[DFT-HSE06] zinc-blende SiGe, Cd at the Si position, an ordered alloy, charge 0, spin 1, about C3v symmetry, nucleus: Si with 4 Ge at 2.36 to 2.41 Å, 2.36 Å from the atom with the most spin, mean of 3 alike (remark: the ground state is unsure; probably depends on the cell's size): net spin on the atom (in its Voronoi cell) = 0.011 electrons, net s spin on the atom (in its PAW sphere) = -0.001 electrons, net p spin on the atom (in its PAW sphere) = 0.001 electrons, net d spin on the atom (in its PAW sphere) = 0.003 electrons
[r²SCAN+rVV10] amorphous phase of CaMgSi2O6, reaction Si-O + NH3 → Si-NH2 + H-O of one molecule with one Si-O bond, post-reaction structure for one scissile bond (1.7 Å, chosen for a low TS), attacked Si center bound to 5 O, leaving-group O to 2 Si at 126° to the scissile bond (remark: a learned potential made the glass; other bonds change too): Bader charge of the attacked Si = 3.21 e, Bader charge of the leaving O = -1.51 e, Bader charge of the molecule's N = -1.60 e, Bader charge of the transferred H = 0.67 e
[PBEsol on r²SCAN+rVV10 geometries] freestanding anatase (I41/amd) TiO2 (100) slab with 8 cation layers, 2×1 lateral supercell (A = 72 Å²), top and bottom surfaces each carrying 4 NH3 (remark: not checked against measurements; sensitive to the arrangement of H): magnitude of the difference between its faces' vacuum levels = 0.00 eV
[HSE06 on r²SCAN geometries] amorphous In-Ga-Zn-O (In:Ga:Zn = 1:1:2), O atom (bonded to 1 In, 1 Ga and 2 Zn; 2.45 Å from the defect) at two interstitial H from a split H2 (charge 0; as one H on metal and a hydroxyl; the metals nearest to either H are Zn at 1.6 Å, Zn at 2.5 Å, In at 2.6 Å, In at 2.6 Å and In at 2.8 Å) (remark: such values missed their lab check; a learned potential made the glass): quadrupole coupling C_Q of ¹⁷O = -2.69 MHz
[ωB97X-D3(BJ)] product complex of the gas-phase ligand exchange Hf(N(CH3)2)3Cp + Si2H6 → HfH(N(CH3)2)2Cp + CH3N(CH3)SiH2SiH3, 2S+1 = 1: entropy at 298 K and 1 bar relative to the separated reactants = -208.5 J/(mol K), Hf-Si distance (additional bond between the two reactants) = 3.19 Å, Hf-Si Mayer bond order (additional bond between the two reactants) = 0.19, total Hirshfeld charge on the first reactant's atoms = 0.19 e
[rev-vdW-DF2] CH2CH2OH on Mo(110) at an initial Cp coverage of 2.3 nm⁻², supercell area of 1.75 nm²: net Bader charge on the adsorbate = -0.56 e, work function change on adsorption = -0.02 eV, highest harmonic wavenumber of the adsorbate = 3260 cm-1
[optB86b-vdW] bilayer ZnCl2 of CdI2 type with parallel layers in AbC/AbC stacking, stacking listed bottom to top, anions in uppercase (remark: not checked against measurements): valence band maximum relative to the vacuum above = -7.894 eV, conduction band minimum relative to the vacuum above = -3.555 eV
[r²SCAN+rVV10] Re 6-mer on monolayer hexagonal BN, unreacted adsorbed state (remark: this method missed its lab check; the flat form isn't level): energy of the heaped or upright form less the flat-lying form = -4.13 eV
[r²SCAN on HSE06 geometries] monoclinic InGaZnO4 (P2/m, monoclinic), complex formed by Li at the Zn position and W at the In position, Ga and Zn ordered in rows, charge 0, spin 1, on the In site with 6 O at a mean 2.19 Å, about C1 symmetry, nucleus: In with 6 O at 2.14 to 2.23 Å, 3.33 Å from the atom with the most spin, mean of 2 alike (remark: sensitive to the k-mesh): quadrupole coupling eQVzz/h of ¹¹⁵In = 147 MHz, net spin on the atom (in its Voronoi cell) = 0.020 electrons
[transition-state theory with Eckart tunneling on ωB97M-V//ωB97X-D3(BJ)] the gas-phase protolysis SiCl2(OCH3)2 + CH3OH → SiCl(OCH3)3 + HCl (remark: this method missed its lab check on rates; part of the path wasn't followed, so the barrier may be higher): log10 of the rate constant in cm³ molecule⁻¹ s⁻¹ (100 °C, high-pressure limit) = -23.4, log10 of the rate constant in cm³ molecule⁻¹ s⁻¹ (200 °C, high-pressure limit) = -21.6, log10 of the rate constant in cm³ molecule⁻¹ s⁻¹ (300 °C, high-pressure limit) = -20.3, log10 of the rate constant in cm³ molecule⁻¹ s⁻¹ (400 °C, high-pressure limit) = -19.5
[RPBE//r²SCAN+rVV10] a-SiO2 surface with OH coverage of 4.1 nm⁻², etch step (*O)2SiF2 + ClF3(g) → (*O)SiF3 + *OClF2 (ClF3 breaking the Si-O back bond; once the site has reacted with 1 HF), attack on the 1.61 Å bond of the Si with pre-reaction bonds to F (1.57, 1.58 Å) and O (1.60, 1.61 Å), in a cell of 1.45 nm² (remark: r2SCAN+rVV10 missed its lab check on barriers; a higher saddle may lie on the way; a lower path may exist; one patch of a glass that a learned potential made; one site of one small amorphous model; the surface is metastable, as it has a lower form): activation barrier (from the adsorbed state) = 0.84 eV, transition-state energy (relative to the separated reactants) = 1.11 eV, reverse barrier = 1.29 eV, overall barrier (largest rise from any state to a later one) = 1.11 eV
[harmonic transition-state theory on RPBE//rev-vdW-DF2] elementary step CH3CH2I* → CH3CHI* + H* on the Ir(111) surface precovered by 2.5 Me-amd nm⁻², 1.61 nm² cell, Me-amd: N,N'-dimethylacetamidinate (remark: the reactant is unbound in this method, so this means little): log10 of the forward rate constant in s⁻¹ (200 °C) = -5.7, log10 of the forward rate constant in s⁻¹ (300 °C) = -2.6, log10 of the forward rate constant in s⁻¹ (400 °C) = -0.4
[r²SCAN+rVV10] isolated Ta(ads) on biaxially strained Pt(111) (ε = −3%, compressive) (remark: not checked against measurements; the program warned about an electronic state): hopping diffusion barrier in the easiest direction = 0.066 eV
[r²SCAN on r²SCAN+rVV10 geometries] 2H-WS2 (space group P63/mmc) with Zr replacing 4.17% of the W atoms (7.7×10²⁰ cm⁻³), neutral dopants periodically arranged in the layered bulk, cell fixed to the undoped r2SCAN+rVV10 one, spin-orbit interaction omitted (remark: not checked against measurements; its carriers just fill a band of the ordered array, and might be free in a random alloy): shift on doping of the lowest level into which the valence band edge splits = -0.748 eV, spectral weight of the lowest level into which the valence band edge splits = 9 %, shift on doping of the second-lowest level into which the valence band edge splits = 0.134 eV, spectral weight of the second-lowest level into which the valence band edge splits = 89 %
[rev-vdW-DF2 with HSE06 band edges] α-quartz GeO2 (P3_121, trigonal), Ce at the Ge position, Δμi = 0 for all elements, relative to the elemental phases (remark: not converged with the cell's size; not checked against measurements): formation energy with Fermi level in mid gap = -3.81 eV, most stable charge with Fermi level in mid gap = 0.00 e
[r²SCAN+rVV10 on rescaled PBEsol geometries] cubic W (Im-3m, cubic), (501) surface plane, unreconstructed (100) vicinal (remark: not checked against measurements): work function = 4.11 eV [experiment: W (Im-3m): work function = 4.5 eV (approximate)]
[harmonic transition-state theory on RPBE//rev-vdW-DF2] the reaction Ni(CH3C(O)CHC(CH2)O)(acac)* → Ni(acac)* + CH3C(O)CHC(CH2)O* on Si-terminated NiSi2(111), acac: acetylacetonate (remark: the barrier may be far too high, as the path may not begin at the reactant's lowest pose): log10 of the forward rate constant in s⁻¹ (200 °C) = 13.0, log10 of the forward rate constant in s⁻¹ (300 °C) = 13.1, log10 of the forward rate constant in s⁻¹ (400 °C) = 13.1, log10 of the backward rate constant in s⁻¹ (300 °C, per site at unit coverages) = 5.2
[DFT-PBEsol] diamond-cubic Ge (Fd-3m), C on Ge's site next to interstitial O, at the measured lattice, charge 0, Cs symmetry: mean distance from O to 2 Ge neighbours (for the defect's O, 64-site cell, one k-point) = 1.780 Å, mean distance from C to 4 Ge neighbours (for the defect's C, 64-site cell, one k-point) = 2.074 Å
[DFT-r2SCAN] amorphous GaZnO_x (Ga/Zn = 5/1), Zn atom (with a share of the trapped electrons; neighbours O at 1.95, 2.05 and 2.06 Å; nearest metal Ga at 2.46 Å; 4.11 Å from the defect) at interstitial H (charge -1; as a hydroxyl; nearest metals Ga at 2.4 Å, Ga at 2.5 Å, Zn at 2.8 Å, Ga at 2.9 Å and Ga at 3.0 Å) (remark: a learned potential made the glass; metals trap two of the electrons; includes a lasting rearrangement of the glass): gain of s electrons in the atom's sphere (relative to the same atom without the defect) = 0.07
[RPBE//rev-vdW-DF2] WCl5–Cl bond-breaking step WCl6* → WCl5* + Cl* on Si-terminated t-WSi2(112) with 4.8 CH3 nm⁻² preadsorbed, supercell area of 1.24 nm² (remark: this method puts whole depositions too far uphill; includes a transfer of charge that depends on the cell, and is probably overstated; an adsorbed state may be short-lived): reaction energy (each species adsorbed separately) = 0.24 eV
[PBEsol with a finer k-mesh on r²SCAN+rVV10 geometries] Ru/o-ZrO2/Ru stack in short circuit ((111)-oriented Pca2_1 film, (0001)-oriented metal), 6 cation planes thick, hcp Ru strained to fit the film, abrupt single-domain model, polarization counted from cubic fluorite, with 1/2 N added for each outermost cation at its top interface, at the bottom electrode (remark: the same calculation in r2SCAN+rVV10 missed its lab check; includes any change in the interface's bonding): change in the electron barrier on polarization switching (pointing away from the electrode minus toward it) = -0.17 eV
[HSE06 ΔSCF] amorphous Al2O3 on amorphous SiO2, Al atom (bonded to 1 H at 1.56 Å and 3 O at 1.72 to 1.83 Å; bonded to the added H; 0.5 Å into the amorphous SiO2 from the interface) at interstitial H (charge -1; 1.4 Å into the amorphous SiO2 from the interface) in a stack (remark: atoms' shifts narrowly missed their lab check; one small model of the interface; the frozen core made Al's shifts 12% off in test molecules; not converged with the cell's size): core-level Al 2p binding-energy shift (relative to the same atom without the defect) = -1.63 eV
[r²SCAN+rVV10] Si(111) with a full monolayer of OH groups in on-top sites, band of the O-H stretch of weakly hydrogen-bonded OH bonded to Si (one mode per cell) at the reacting site after the step O-H* + HfCl4 → O-HfCl3* + HCl, 1.2 nm² surface cell (remark: an idealized termination; the product may have lower forms): mean length of the stretching bonds = 0.972 Å, Cartesian force constant between the bond's two atoms (along the bond) = 44.9 eV/Å², hydrogen-bond length from H to Cl = 2.36 Å
[DFT-HSE06] m-HfO2, complex formed by Lu at the Hf position and a vacant O site, 3-fold Hf-coordinated O site, mean distance 2.08 Å, total magnetic moment 0 μB for q = -1 and 1 μB for q = -2 (remark: the pair isn't bound at some charges; the host also self-traps holes; such energies were too low in their lab check): vertical emission energy if radiative (hole capture at charge -2) = 4.79 eV